Computed values

Crystal  Symmetry  Case  Theory  Remark  Result
Sc replacing one Rh atom at a depth of 0.5 Å in Si-terminated RhSi(011) (MnP structure)  -  unit cell with b < a < c, Sc leaves the site during geometry optimization  RPBE on rescaled rev-vdW-DF2 geometries  the same calculation in rev-vdW-DF2 missed its lab check on pure metals  substitution energy (Sc taken from solid Sc, Rh returned to solid Rh) 0.56 eV; segregation energy (from the like site 3.3 Å deep, negative if this site is favored) -0.41 eV
monoclinic zirconium(IV) oxide  -  (Nb_Zr + H_i) complex, charge -1, spin 1/2, about C1 symmetry, nucleus: Zr with 7 O at 2.07 to 2.27 Å, 3.53 Å from the atom with the most spin  HSE06  -  net spin on the atom (in its Voronoi cell) 0.004 electrons; net s spin on the atom (in its PAW sphere) 0.001 electrons; net d spin on the atom (in its PAW sphere) 0.003 electrons
hafnium zirconate  Pc  (Al_Hf + W_Hf) complex, ordered alloy, ground-state structure in each charge state  HSE06  the supercell may bias an open shell's anisotropy; not checked against measurements  change in formation energy at a hydrostatic volume change of -1.5% (charge -1, Fermi level at the valence band top) -113 meV; change in formation energy at a hydrostatic volume change of +1.5% (charge -1, Fermi level at the valence band top) 98 meV; change in formation energy at -2% biaxial strain in the (001) plane (charge -1, Fermi level at the valence band top) -270 meV; change in formation energy at +2% biaxial strain in the (001) plane (charge -1, Fermi level at the valence band top) 78 meV; change in formation energy at -1% strain under uniaxial stress along [100] (charge -1, Fermi level at the valence band top) -30 meV; change in formation energy at +1% strain under uniaxial stress along [100] (charge -1, Fermi level at the valence band top) 9 meV
NH2/H-terminated AlN(10-10) (one NH2 on each top-layer Al, one H on each top-layer N)  -  surface N atom (bonded to 3 Al, and to Al of the adsorbate; 1.7 Å below the adsorbate-free surface's top heavy atom) beside the adsorbed product of the step N-AlMe2* + N2H4 → N-AlMe(NHNH2)* + CH4 (earlier: AlMe3 monomer binds at N-H and loses Me as CH4), adsorbed at a surface density of 1.08 × 10¹⁴ per cm²  HSE06 ΔSCF on r2SCAN+rVV10 geometries  its lab check passed, but had no case like this; the product may have lower forms  core-level N 1s binding energy (from the vacuum level of the adsorbate-free surface, calibrated to one measured line) 401.01 eV; core-level N 1s binding-energy shift (relative to the substrate's own line) 0.07 eV
amorphous Ga-Zn oxide (Ga:Zn = 1:1)  -  Zn atom (bonded to 4 O; 3.16 Å from the defect) at interstitial H (charge -1; as a hydroxyl; nearest metals Zn at 2.2 Å, Zn at 2.3 Å, Zn at 2.4 Å, Zn at 2.5 Å and Zn at 2.8 Å)  r2SCAN  such values missed their lab check; a learned potential made the glass; metals trap two of the electrons; includes a lasting rearrangement of the glass  quadrupole coupling C_Q of ⁶⁷Zn -31.9 MHz; field-gradient asymmetry η 0.47
gas-phase ligand-exchange reaction Co(CH2CHCH2)(CO)3 + TiCl4 → CoCl(CO)3 + Ti(CH2CHCH2)Cl3  -  -  r2SCAN-D4//ωB97X-D3(BJ)  not checked against measurements  reaction enthalpy at 298 K 125.9 kJ/mol
niobium subnitride  P-31m  La_Nb defect  r2SCAN  -  Bader charge of La 1.05 e; magnetic moment of La 0 μB; relaxation volume 12.2 Å³; shortest La-N distance 2.36 Å
amorphous ternary oxide containing indium and zinc in a mole ratio of 1 to 1  -  O atom (neighbours Zn at 1.99 Å (which has 4 O), Zn at 2.05 Å (4 O), Zn at 2.06 Å (4 O), In at 2.26 Å (5 O)), defect-free, melt-quenched sample 6  HSE06 ΔSCF on r2SCAN geometries  not checked against measurements; a learned potential made the glass  core-level O 1s binding-energy shift (relative to its element's mean in the defect-free film) -0.01 eV
Al3Ir  P63/mmc  freestanding (11-20) thin film (t = 0.85 nm), 4-layer slab at 300 K, current in the [0001] direction  PBEsol + non-self-consistent spin-orbit coupling on rescaled r2SCAN geometries  not checked against measurements  ballistic conductance per width (Fermi level shifted by -0.2 eV) 2.46 G₀/nm; ballistic conductance per width (Fermi level shifted by -0.1 eV) 2.76 G₀/nm; ballistic conductance per width (Fermi level shifted by +0.1 eV) 2.78 G₀/nm; ballistic conductance per width (Fermi level shifted by +0.2 eV) 3.23 G₀/nm
0.25 ML O(fcc)/Ir(111)-(2×2)  -  O atom (in CO; bonded to C; one of 2 alike) of reacted Cr(CO)6 (split into C4CrO4 (on Ir), CO2 (with O from the slab, with no bond to the surface) and CO (on Ir)), adsorbed at a surface density of 0.98 × 10¹⁴ per cm²  r2SCAN on r2SCAN+rVV10 geometries  other products may be lower  Bader charge of O (ground state) -1.11 e; Bader charge of O (with the core hole, counting its charge) -0.70 e; adsorbate's gain of Bader electrons with the core hole (which overstates the charge transfer) 0.93
niobium disilicide  P6222  lanthanum diffusion by exchange with a vacancy, substitutional on the Si site, paired with V_Si  optB86b-vdW on r2SCAN geometries  the same calculation in r2SCAN missed its lab check  activation energy of diffusion at a fixed vacancy concentration -0.17 eV
amorphous In-Zn oxide (In:Zn = 1:2)  -  O atom (bonded to 4 Zn; 2.83 Å from the defect) at an O vacancy holding one H (charge -1; as H on metal; the missing O was bonded to 4 Zn; nearest metals Zn at 1.7 Å, Zn at 1.7 Å, Zn at 1.9 Å, Zn at 2.3 Å and Zn at 3.2 Å)  r2SCAN  such values missed their lab check; a learned potential made the glass; it may ionize in a larger cell; metals trap two of the electrons, and in HSE06 such forms are almost never as stable as charge +1  quadrupole coupling C_Q of ¹⁷O 4.75 MHz; field-gradient asymmetry η 0.55
otherwise H-covered Ge(001) with a (2×1) reconstruction  -  reaction GeH2* → Ge* + H2(g) (elimination from an adsorbed fragment; the group's H leaves with one of its own H atoms) bridging neighbouring atoms of two dimers in one row (Ge and Ge), slab model with a 2.56 nm² lateral cell  RPBE//r2SCAN+rVV10  not checked against measurements  reaction energy (to the separated products) 0.28 eV; reaction energy (to the adsorbed products, before desorption) 0.28 eV; desorption energy of the gaseous product 0.00 eV
one excess Ru atom in hydrogenated a-SiCN at 21 at.% H  -  energetically preferred site of each cell, arithmetic mean over cells  PBEsol on r2SCAN geometries  not checked against measurements; the glass is a bond-switching model; the guest binds to a flaw of the glass in some cells; this method may prefer other sites; charge or spin leaves the guest in some cells; an electronic state is unsure  transition level above valence band (0/-1) 1.53 eV
aqueous conversion of [Zn(C3H4N2)2(OH)(H2O)2]⁺ (trigonal bipyramidal, singlet, ligand bound by 2 ring N, protonated at ring N ×2) to [Zn(C3H3N2)(C3H4N2)(H2O)3]⁺ (trigonal bipyramidal, singlet, ligand bound by 2 ring N, protonated at ring N)  -  balanced by liquid water; ligand, in any protonation state: pyrazole  LC-ωPBE-D3(BJ)/SMD//B3LYP-D4 with no outer waters  not checked against measurements  standard Gibbs energy change at 25 °C 6.5 kJ/mol
single Si atom adsorbed on Ag(100)  -  -  r2SCAN+rVV10  not checked against measurements  adsorption energy from the free atom (negative if bound) -4.088 eV
amorphous In-Ga-Zn oxide (In:Ga:Zn = 5:1:6)  -  Zn atom (bonded to 5 O; 3.24 Å from the defect) at interstitial H (charge -1; as H on metal; nearest metals In at 1.8 Å, Ga at 2.2 Å, Zn at 2.6 Å, Zn at 2.7 Å and Ga at 2.9 Å)  LAK on r2SCAN geometries  such values missed their lab check; a learned potential made the glass; usually not the lowest form at this charge  quadrupole coupling C_Q of ⁶⁷Zn 13.9 MHz
amorphous ternary oxide containing gallium and zinc in a mole ratio of 1 to 5  -  O atom (bonded to 4 Zn; 3.17 Å from the defect) at an O vacancy (charge 0; the missing O was bonded to 4 Zn; nearest metals Zn at 1.3 Å, Zn at 1.7 Å, Zn at 1.8 Å, Zn at 2.9 Å and Zn at 3.5 Å)  r2SCAN  such values missed their lab check; a learned potential made the glass  quadrupole coupling C_Q of ¹⁷O -3.14 MHz; field-gradient asymmetry η 0.20
4H-carborundum  -  (Mg_Si + P_Si) complex, 4H polytype, charge 0, spin 1/2, on the quasi-cubic site of Si and the quasi-cubic site of Si, about C1 symmetry, nucleus: Si with 4 C at 1.85 to 1.91 Å, 1.85 Å from the atom with the most spin  DD-PBE0 on HSE06 geometries  -  net spin on the atom (in its Voronoi cell) 0.004 electrons
amorphous SiO2 with 4.1 OH per nm²  -  band of the Si-O stretch of OH bonded to Si (mixed with the bend of OH bonded to Si; motion of the slab's own bonds; the highest in wavenumber of 3 such; one mode per cell) at the reacting site before the step O-H* + O-SiMe2(NMe2)* → (O)2SiMe2* + HNMe2 (earlier: SiMe2(NMe2)2 binds at O-H and loses NMe2 as HNMe2), 1.5 nm² cell  r2SCAN+rVV10  such values missed their lab check in r2SCAN+rVV10; one small patch, and a learned potential made the glass  harmonic wavenumber 1046 cm-1
ZrN  Fm-3m  under a constant hydrostatic pressure of 4 GPa, in tension along [111], other stresses relaxed, stress and strain counted from the hydrostatic state  r2SCAN  -  transverse strain (along [1-10], at 15% tensile strain) -3.4 %; transverse strain (along [1-10], at 17.5% tensile strain) -3.7 %; transverse strain (along [1-10], at 20% tensile strain) -3.9 %
rutile titanium(IV) oxide  P42/mnm  Cr_Ti defect, charge 0, spin 1, about C2 symmetry, nucleus: Cr with 6 O at 1.76 to 2.08 Å, part of the defect and with the most spin  r2SCAN on HSE06 geometries  -  net spin on the atom (in its Voronoi cell) 1.974 electrons
magnesium monoxide  Fm-3m  Au_Mg defect, charge +2, spin 1/2, about D4h symmetry, nucleus: Au with 6 O at 2.02 to 2.21 Å, part of the defect and with the most spin  DD-PBE0 on HSE06 geometries  -  net spin on the atom (in its Voronoi cell) 0.391 electrons
excess oxygen atom in a-W2C  -  mean across simulation boxes, uncorrected for zero-point motion  r2SCAN  not checked against measurements; a most stable site has a host atom moved to another place, and a lower one may have been missed; a learned potential made the glass  solution energy at the most stable site (per atom, from triplet O2 gas) -2.51 eV